Simulation summary

lithium plutonium chloride (LiPu2Cl8) (space group C2/m, monoclinic) was studied in r²SCAN+rVV10, where its mean Bader basin volume (Li) equals 3.7 Å³, its mean Bader basin volume (Pu) equals 18.5 Å³ and its mean Bader basin volume (Cl) equals 28.2 Å³.

Within r²SCAN+rVV10, YGaTe2 (space group R-3m) is found to have an absorption of a small sphere in water (400 to 700 nm) of 3.8 μm²/μm³ and an absorption of a small sphere in water (700 to 1350 nm) of 0.11 μm²/μm³.

Within DFT (r2SCAN), nickel palladium rhodium sulfide (NiPdRhS4) (space group Imma, orthorhombic) is found to have a colour CIELAB (L*) of 73, a colour CIELAB (a*) of 2, a colour CIELAB (b*) of -2 and a colour CIELAB (C*) of 3.

Within r²SCAN+U, potassium lutetium cobalt oxide (KLuCoO3) (space group Cmcm, orthorhombic) is found to have a nearest neighbours (Co–O) of 1.91 Å, a nearest neighbours (Lu–O) of 2.24 Å and a nearest neighbours (K–O) of 2.83 Å.

cesium plutonium fluoride (Cs4PuF10) (space group I4/m, tetragonal) was studied in DFT (r2SCAN), where its site moments (Pu) equals 2.47 μB.

Within DFT (r2SCAN), Hf3ZrN2 (space group C2/m) is found to have a unscreened plasma energy of free electrons of 3.40 eV, a least unscreened plasma energy over polarisations of 2.86 eV, a lowest plasmon of 16.62 eV, a sunlight absorbed by an opaque piece of 52 %, a daylight through a 10 nm film of 31 % and a width of hyperbolic range of 0.00 eV.

Within DFT (r2SCAN), CaZr2Zn6 intermetallic (space group P6/mmm, hexagonal) is found to have a permittivity at 633 nm (ε1) of -5.3 and a permittivity at 633 nm (ε2) of 15.

NaTl5Cl6 (space group C2/m) was studied in r²SCAN+rVV10, where its mean Bader basin volume (Na) equals 9.6 Å³, its mean Bader basin volume (Tl) equals 31.5 Å³ and its mean Bader basin volume (Cl) equals 32.2 Å³.

Within r²SCAN+U+rVV10, C2H10MoN2O10S2 (space group C2/c, monoclinic) is found to have an energy of formation of -1.01 eV per atom.

Y4CuAg2Al intermetallic (space group R-3m, rhombohedral) was studied in DFT (r2SCAN) (remark: metallic, and in good metals electrons carry most of the heat), where its bulk over shear modulus equals 2.55, its longitudinal sound speed equals 4.27 km/s, its transverse sound speed equals 2.17 km/s, its mean sound speed equals 2.43 km/s, its Debye temperature equals 254 K and its minimum lattice thermal conductivity equals 0.59 W/(m K).

Sr2CaAu4Sn3 (space group P-4m2) was studied in DFT (r2SCAN), where its interband ε2 (0.5 eV) equals 48, its interband ε2 (0.75 eV) equals 32, its interband ε2 (1 eV) equals 22, its interband ε2 (1.25 eV) equals 19, its interband ε2 (1.5 eV) equals 14 and its interband ε2 (2 eV) equals 19.

Zn3Mn2Si4O14 (space group C2/c, monoclinic) was studied in hybrid DFT (HSE06), where its sizes of the largest moments within atomic spheres (Mn) equals 3.34 μB.

barium gallium arsenide (BaGa2As) (space group Cm, monoclinic) was studied in r²SCAN+rVV10, where its plasma frequency equals 1.28 eV, its rms Fermi velocity equals 4.80 ×10⁵ m/s, its resistivity times mean free path equals 150 ×10⁻¹⁶ Ω m², its lowest plasma frequency equals 0.88 eV, its highest plasma frequency equals 1.46 eV and its resistivity times mean free path along best axis equals 119 ×10⁻¹⁶ Ω m².

copper gold aluminum selenide (Cu2AuAlSe4) (space group I-42m, tetragonal) was studied in DFT (r2SCAN), where its reflectance (450 nm) equals 13 %, its reflectance (550 nm) equals 6 %, its reflectance (633 nm) equals 11 % and its reflectance (650 nm) equals 25 %.

Within DFT (r2SCAN), the 155Gd Mössbauer spectrum of Ba4GdSbO8 (space group Cmmm, orthorhombic) is found to have an isomer shift against a source in SmPd3 (Gd) of 0.44 mm/s, a quadrupole coupling (Gd) of -5.33 mm/s, a field gradient Vzz (Gd) of -12.1 ×10²¹ V/m² and a field gradient's asymmetry (Gd) of 0.33.

ScZrTa2C4 (space group I4/mmm) was studied in DFT (r2SCAN), where its mean Bader charge (Sc) equals 1.71 e, its mean Bader charge (Zr) equals 2.01 e, its mean Bader charge (Ta) equals 2.03 e and its mean Bader charge (C) equals -1.95 e.

Within DFT (r2SCAN), Zr3CSbN (space group P-3m1, trigonal) is found to have a shear modulus of 59.7 GPa, a Young's modulus of 160 GPa, a Poisson ratio of 0.34, a density of 7.34 g/cm³, a hydrostatic bulk modulus of 165 GPa and a universal anisotropy index of 1.1.

Ag2ScInSe4 (space group I-4) was studied in r²SCAN+rVV10, where its electron density of states mass equals 0.32 m_e, its effective density of conduction states at 300 K equals 4.5e+18 per cm³, its distance to the next conduction band equals 0.85 eV, its hole mass equals 3.2 m_e, its hole density of states mass equals 6.9 m_e and its effective density of valence states at 300 K equals 4.5e+20 per cm³.

Y2Ni3CuAl4 (space group P-4m2) was studied in DFT (r2SCAN), where its states at the Fermi level per eV per atom of its element (Y 4d) equals 0.97, its states at the Fermi level per eV per atom of its element (Ni 3d) equals 0.61, its states at the Fermi level per eV per atom of its element (Cu 3d) equals 0.12 and its states at the Fermi level per eV per atom of its element (Al 3p) equals 0.56.

Within r²SCAN + SOC, Ac2PtO4 (space group Cmce) is found to have a valence spin splitting of 0.00 meV, a valence spin splitting coefficient α of 0.00 eV Å, a conduction spin splitting of 0.00 meV and a conduction spin splitting coefficient α of 0.00 eV Å.

Within DFT (r2SCAN), Ba3PdAg intermetallic (space group Cmcm, orthorhombic) is found to have an interband ε2 (0.5 eV) of 46, an interband ε2 (0.75 eV) of 29, an interband ε2 (1 eV) of 23, an interband ε2 (1.25 eV) of 19, an interband ε2 (1.5 eV) of 14 and an interband ε2 (2 eV) of 8.4.

molybdenum gallium germanide (MoGaGe) (space group Fdd2, orthorhombic) was studied in DFT (r2SCAN), where its colour CIELAB (L*) equals 76, its colour CIELAB (a*) equals -3, its colour CIELAB (b*) equals 7 and its colour CIELAB (C*) equals 7.

Nb5Pd4Pt intermetallic (space group P4/mmm, tetragonal) was studied in DFT (r2SCAN), where its nearest neighbours (Nb–Nb) equals 2.80 Å, its nearest neighbours (Pd–Pd) equals 2.80 Å and its nearest neighbours (Pt–Pt) equals 2.80 Å.

scheelite HoCrO4 was studied in r²SCAN+U, where its Neel temperature without 4f moments equals 6.9 K, its mean field temperature without 4f moments equals 9.5 K, its Curie Weiss temperature without 4f moments equals 5.4 K, its magnon bandwidth equals 10 meV, its fastest magnon speed equals 1.0 km/s and its slowest magnon speed equals 0.81 km/s.

Within r²SCAN+rVV10, potassium thallium lead bromide (K3Tl3PbBr8) (space group R-3m, rhombohedral) is found to have an electrons per atom (filled shells, K 3p) of 6.0, a band centre from the valence band top (filled shells, K 3p) of -12.20 eV, an electrons per atom (filled shells, Tl 6s) of 2.0, a band centre from the valence band top (filled shells, Tl 6s) of -3.28 eV, an electrons per atom (filled shells, Tl 6p) of 0.8 and an electrons per atom (filled shells, Pb 6s) of 2.0.

Within DFT (r2SCAN), chenite (Pb4Cu(SO4)2(OH)6) is found to have an elastic constant (C24) of 0.6 GPa, an elastic constant (C25) of 3.1 GPa, an elastic constant (C26) of -7.2 GPa, an elastic constant (C34) of 0.5 GPa, an elastic constant (C35) of -0.5 GPa and an elastic constant (C36) of -1.9 GPa.

Within DFT (r2SCAN), SrCu2Ga5 intermetallic (space group Immm, orthorhombic) is found to have an elastic constant (C44) of 40.6 GPa, an elastic constant (C55) of 31.0 GPa and an elastic constant (C66) of 52.4 GPa.

Within DFT (r2SCAN), hafnium iron cobalt phosphide (Hf4FeCoP2) (space group Pm, monoclinic) is found to have a mean Bader charge (Hf) of 1.50 e, a mean Bader charge (Fe) of -1.21 e, a mean Bader charge (Co) of -1.44 e and a mean Bader charge (P) of -1.68 e.

Sc5IrAg4 intermetallic (space group P4/mmm, tetragonal) was studied in DFT (r2SCAN), where its electrons per atom (filled shells, Sc 3d) equals 1.8, its band centre from the Fermi level (filled shells, Sc 3d) equals -2.07 eV, its electrons per atom (filled shells, Ir 5d) equals 8.2, its band centre from the Fermi level (filled shells, Ir 5d) equals -3.08 eV, its electrons per atom (filled shells, Ag 4d) equals 9.7 and its band centre from the Fermi level (filled shells, Ag 4d) equals -5.38 eV.

Within DFT (r2SCAN), Sr3NiC4 (space group C2/m) is found to have a field gradient Vzz (Ni) of -4.90 ×10²¹ V/m², a field gradient's asymmetry (Ni) of 0.13, a quadrupole coupling size (Ni) of 19.2 MHz and a highest NQR line (Ni) of 9.62 MHz.

magnesium zinc silicide (Mg14ZnSi) (space group P-6m2, hexagonal) was studied in DFT (r2SCAN), where its width of hyperbolic range equals 0.00 eV and its mean interband ε2 from 800 to 2500 nm equals 83.

Within DFT (r2SCAN), Pt2HfAl intermetallic (space group P63/mmc, hexagonal) is found to have a resistivity times mean free path along worst axis of 35.3 ×10⁻¹⁶ Ω m².